transition-state theory on rev-vdW-DF2//r2SCAN+rVV10 gives the reaction [C4H9S]* + SiH2(NEt2)2 → NEt2* + [C4H9S]SiH2(NEt2) (SiH2(NEt2)2 = bis(diethylamino)silane) at a full inhibitor layer of butanethiol (bound by BuSH → C4H9S* + ½ H2; 6.1 per nm²), less one molecule per cell, on bare W(110) (1.48 nm² cell, gas at 10 Pa) (remark: not checked against measurements; from a constrained structure, not a true saddle; the final products' energy is unknown; the reference layer relaxed to a lower form; with estimated vibrations) a log10 of the net rate per site in s⁻¹, ignoring competing reactions (150 °C) of -52.0, a log10 of the net rate per site in s⁻¹, ignoring competing reactions (250 °C) of -42.7 and a log10 of the net rate per site in s⁻¹, ignoring competing reactions (350 °C) of -36.4.

transition-state theory on rev-vdW-DF2//r2SCAN+rVV10 predicts that the reaction MoO2Cl2 → MoO2Cl* + Cl* at a full inhibitor layer of aniline (bound by aniline + OH* → C6H6N* + H2O; 3.3 per nm²), less one molecule per cell, on hydroxylated hexagonal La₂O₃(0001) slab with a surface OH concentration of 10.0 nm⁻² (A = 1.20 nm², P = 10 Pa) (remark: not checked against measurements; from a constrained structure, not a true saddle; the product can fall back, so it assumes a further step that takes 1 s; the slab has a lower form; the surface has many forms, and lower ones may exist; with estimated vibrations) has a log10 of the net rate per site in s⁻¹, ignoring competing reactions (250 °C) of -2.7, a log10 of the net rate per site in s⁻¹, ignoring competing reactions (400 °C) of -5.3 and a log10 of the net rate per site in s⁻¹, ignoring competing reactions (550 °C) of -7.0.

rev-vdW-DF2//r2SCAN+rVV10 predicts that Mo(CO)6 adsorbed on a full inhibitor layer of pyridine (bound by pyridine → C5H4N* + ½ H2; 4.5 per nm²) on bare TiN(100) slab (cell footprint 1.78 nm²) (remark: not checked against measurements; its electronic state is in doubt) has a molecular adsorption energy (negative if bound) of -0.37 eV.

transition-state theory on HSE06-D3(BJ)//r2SCAN+rVV10 predicts that the reaction O-[C3H9Si]* + Hf(NMe2)4 → O-Hf(NMe2)3* + [C3H9Si]NMe2 (Hf(NMe2)4 = tetrakis(dimethylamido)hafnium) at a full inhibitor layer of (dimethylamino)trimethylsilane (bound by SiMe3(NMe2) + H* → SiC3H9* + C2H7N; 2.8 per nm²), less one molecule per cell, on wurtzite CoO(0001) with 5.7 bridging OH per nm² (a model of cobalt's native oxide) (1.40 nm² cell, gas at 10 Pa) (remark: not checked against measurements; with estimated vibrations) has a log10 of the rate constant of the reaction from the adsorbed state in s⁻¹ (250 °C) of 2.2.

transition-state theory on rev-vdW-DF2//r2SCAN+rVV10 predicts that the reaction C5H9O2* + H2O → tBuCOOH + OH* at a full inhibitor layer of pivalic acid (bound by tBuCOOH → C5H9O2* + ½ H2; 3.8 per nm²) on clean (0001) facet of Ru (A = 1.57 nm², P = 10 Pa) (remark: r2SCAN+rVV10 missed its lab check on layers' densities and losses; with estimated vibrations) has a Arrhenius activation energy of the reaction from the adsorbed state (250 °C) of 0.69 eV, a log10 of the rate constant of the reaction from the adsorbed state in s⁻¹ (250 °C) of 6.2, a Arrhenius activation energy of desorption of the gaseous product (250 °C) of 0.81 eV, a log10 of the rate constant of desorption of the gaseous product in s⁻¹ (250 °C) of 11.7 and a log10 of the reaction probability per collision (250 °C) of -5.2.

r2SCAN+rVV10 predicts that the reaction [C4H9S]* + MoO2Cl2 → Cl* + [C4H9S]MoO2Cl at a full inhibitor layer of butanethiol (bound by BuSH → C4H9S* + ½ H2; 5.0 per nm²), less one molecule per cell, on (2×1) oxygen-covered Mo(110) surface (½ ML in threefold sites) (cell footprint 1.82 nm²) (remark: not checked against measurements; from a constrained structure, not a true saddle; the products lie above the transition state; the reference layer relaxed to a lower form; the top may be a constrained point on the way into the layer) has a transition-state energy (relative to the separated reactants) of -0.39 eV.

r2SCAN+rVV10 predicts that the reaction HfCp(OMe)3 → Hf(OMe)3* + C5H5* (HfCp(OMe)3 = (cyclopentadienyl)trimethoxohafnium) at a full inhibitor layer of aniline (bound by aniline → C6H6N* + ½ H2; 5.4 per nm²), less one molecule per cell, on clean (111) facet of Cu (cell footprint 1.48 nm²) (remark: not checked against measurements) has a reaction energy (from the separated reactants to the adsorbed products) of 0.58 eV.

transition-state theory on optB88-vdW//r2SCAN+rVV10 predicts that GaCl3 adsorbed on a full inhibitor layer of (dimethylamino)trimethylsilane (bound by SiMe3(NMe2) + H* → SiC3H9* + C2H7N; 2.5 per nm²), less one molecule per cell, on amorphous HfO2 with 6.7 OH per nm² (1.19 nm² cell, gas at 10 Pa) (remark: not checked against measurements; one patch of a glass that a learned potential made; with estimated vibrations) has a log10 of the equilibrium fractional coverage by the intact molecule, ignoring reactions (250 °C) of 0.0.

transition-state theory on HSE06-D3(BJ)//r2SCAN+rVV10 gives H2 adsorbed on amorphous MoO3 with 4.1 OH per nm² (a model of molybdenum's native oxide), carrying the product of Mo(cht)(CO)3 → Mo(cht)(CO)2* + CO (cell footprint 1.46 nm²) (remark: not checked against measurements; one patch of a glass that a learned potential made; the precursor's own reaction is doubtful; the reference surface relaxed to a lower form) a Arrhenius activation energy of molecular desorption (250 °C) of 0.22 eV, a log10 of the rate constant of molecular desorption in s⁻¹ (150 °C) of 10.1, a log10 of the rate constant of molecular desorption in s⁻¹ (250 °C) of 10.6, a log10 of the rate constant of molecular desorption in s⁻¹ (350 °C) of 11.0 and a log10 of the rate constant of molecular desorption in s⁻¹ (450 °C) of 11.2.

optB88-vdW//r2SCAN+rVV10 predicts that Co(CO)3(NO) adsorbed on a full inhibitor layer of (dimethylamino)trimethylsilane (bound by SiMe3(NMe2) + H* → SiC3H9* + C2H7N; 2.8 per nm²), less one molecule per cell, on amorphous SiO₂ with 4.1 OH/nm² (cell footprint 1.45 nm²) (remark: not checked against measurements; one patch of a glass that a learned potential made; the slab has a lower form) has a molecular adsorption energy (negative if bound) of -0.73 eV.

transition-state theory on optB88-vdW//r2SCAN+rVV10 predicts that the reaction Mo(MeCp)(CO)(NO)* + H2 → MoH(CO)(NO)* + MeCpH on AlN(0001), with NH2 on three in four of the top Al atoms and NH3 on the rest, carrying the product of Mo(MeCp)(CO)2(NO) → Mo(MeCp)(CO)(NO)* + CO (A = 1.00 nm², P = 10 Pa) (remark: not checked against measurements; other bonds change too; the adsorbed and transition states count from slightly different forms of the surface; the polar slab has an unscreened field; the reference surface relaxed to a lower form) has a log10 of the net rate per site in s⁻¹, ignoring competing reactions (150 °C) of -14.0, a log10 of the net rate per site in s⁻¹, ignoring competing reactions (250 °C) of -10.3, a log10 of the net rate per site in s⁻¹, ignoring competing reactions (350 °C) of -8.0 and a log10 of the net rate per site in s⁻¹, ignoring competing reactions (450 °C) of -6.4.

transition-state theory on r2SCAN+rVV10 predicts that HfCl4 adsorbed on a full inhibitor layer of butanethiol (bound by BuSH → C4H9S* + H*; 3.6 per nm²) on clean CoSi₂(111) surface with Si-Co-Si trilayer termination (cell footprint 1.10 nm²) (remark: not checked against measurements; with estimated vibrations) has a log10 of the rate constant of molecular desorption in s⁻¹ (150 °C) of 12.4.

rev-vdW-DF2//r2SCAN+rVV10 gives bis(ethylcyclopentadienyl)ruthenium adsorbed on disordered RuO₂/Ru(0001) with 3.8 OH nm⁻², a stand-in for ruthenium's native oxide (cell footprint 1.57 nm²) (remark: not checked against measurements; its electronic state is in doubt; one patch of a glass that a learned potential made) a molecular adsorption energy (negative if bound) of -1.03 eV.

transition-state theory on ωB97M-V//r2SCAN+rVV10 gives the reaction Ru(tmm)(CO)3 → Ru(tmm)(CO)2* + CO (Ru(tmm)(CO)3 = tricarbonyl(trimethylenemethane)ruthenium) on β-Si3N4(0001) with 6.0 Si-H and 6.0 NH per nm² (1.50 nm² cell, gas at 10 Pa) (remark: r2SCAN+rVV10 missed its lab check on sticking probabilities; from a constrained structure, not a true saddle; with estimated vibrations) a Arrhenius activation energy of the reaction from the adsorbed state (250 °C) of 1.34 eV, a log10 of the rate constant of the reaction from the adsorbed state in s⁻¹ (250 °C) of -1.6 and a log10 of the reaction probability per collision (250 °C) of -13.9.

transition-state theory on HSE06-D3(BJ)//r2SCAN+rVV10 gives the reaction O-H* + SiHCl3 → O-SiHCl2* + HCl on amorphous Al2O3 with 7.2 OH per nm² (1.11 nm² cell, gas at 10 Pa) (remark: r2SCAN+rVV10 missed its lab check on sticking probabilities; a lower path may exist; an adduct forms first, over the path's highest saddle; one patch of a glass that a learned potential made; other bonds change too; the slab has a lower form) a log10 of the reaction probability per collision (250 °C) of -0.8.

transition-state theory on ωB97M-V//r2SCAN+rVV10 predicts that the reaction Ru(dmbd)(CO)2* + H2 → Ru(dmbd)(CO)2(H2) (which leaves the surface) on hydroxylated monoclinic ZrO2(-111), with 4.5 bridging OH per nm², carrying the product of Ru(dmbd)(CO)3 → Ru(dmbd)(CO)2* + CO (1.33 nm² cell, gas at 10 Pa) (remark: not checked against measurements) has a log10 of the net rate per site in s⁻¹, ignoring competing reactions (150 °C) of -2.6, a log10 of the net rate per site in s⁻¹, ignoring competing reactions (250 °C) of -1.2, a log10 of the net rate per site in s⁻¹, ignoring competing reactions (350 °C) of -0.3 and a log10 of the net rate per site in s⁻¹, ignoring competing reactions (450 °C) of 0.4.

transition-state theory on optB88-vdW//r2SCAN+rVV10 (no better than guessing on published processes) predicts that the initial uptake of bis(cyclopentadienyl)ruthenium with no inhibitor on bare Ru(0001) versus amorphous Al2O3 with 7.2 F per nm² (precursor at 10 Pa) (remark: r2SCAN+rVV10 missed its lab check on sticking probabilities; first steps on ideal surfaces, not a film's selectivity; one patch of a glass that a learned potential made; the limits are for a further step that takes 1 s or no time; the slab has a lower form; this approach missed its lab check on selectivity; uptake on Ru(0001) may be too high; uptake on fluorinated Al2O3 may be too low) has a lower limit of log10 of the uptake rate on Ru(0001) over that on fluorinated Al2O3 (150 °C) of 28.9, a lower limit of log10 of the uptake rate on Ru(0001) over that on fluorinated Al2O3 (250 °C) of 24.3, a lower limit of log10 of the uptake rate on Ru(0001) over that on fluorinated Al2O3 (350 °C) of 21.0, a upper limit of log10 of the uptake rate on Ru(0001) over that on fluorinated Al2O3 (150 °C) of 37.1, a upper limit of log10 of the uptake rate on Ru(0001) over that on fluorinated Al2O3 (250 °C) of 33.2 and a upper limit of log10 of the uptake rate on Ru(0001) over that on fluorinated Al2O3 (350 °C) of 30.6.

transition-state theory on optB88-vdW//r2SCAN+rVV10 predicts that bis(ethylcyclopentadienyl)ruthenium adsorbed on a full inhibitor layer of trimethoxy(propyl)silane (bound by Si(nPr)(OMe)3 → SiC6H15O3* + ½ H2; 1.4 per nm²), less one molecule per cell, on clean (0001) facet of Co (A = 1.47 nm², P = 10 Pa) (remark: not checked against measurements; with estimated vibrations) has a log10 of the equilibrium fractional coverage by the intact molecule, ignoring reactions (250 °C) of -2.3.

optB88-vdW//r2SCAN+rVV10 gives the reaction Ru(cymene)(chd·H)* + H2 → RuH(cymene)* + chd·H2 on amorphous TiO2 with 4.1 OH per nm², carrying the product of O-H* + Ru(cymene)(chd) → O-Ru(cymene)(chd·H)* (1.46 nm² cell) (remark: not checked against measurements; one patch of a glass that a learned potential made) a reaction energy (from the separated reactants to the adsorbed products) of 0.30 eV, a reaction energy (from the separated reactants to the separated products) of 1.32 eV, a reaction energy (from the separated reactants to the separated products, with the surface annealed) of 1.20 eV and a desorption energy of the gaseous product of 1.02 eV.

transition-state theory on rev-vdW-DF2//r2SCAN+rVV10 predicts that the reaction HfCl4 → HfCl3* + Cl* at a full inhibitor layer of ethanol (bound by EtOH → C2H5O* + ½ H2; 7.8 per nm²) on bare cubic TaN(100), distorted (1.54 nm² cell, gas at 10 Pa) (remark: not checked against measurements; from a constrained structure, not a true saddle; its electronic state is in doubt; the final products' energy is unknown; the ideal slab's distortion is peculiar to this cell; with estimated vibrations) has a log10 of the net rate per site in s⁻¹, ignoring competing reactions (150 °C) of -43.2, a log10 of the net rate per site in s⁻¹, ignoring competing reactions (250 °C) of -35.2 and a log10 of the net rate per site in s⁻¹, ignoring competing reactions (350 °C) of -29.7.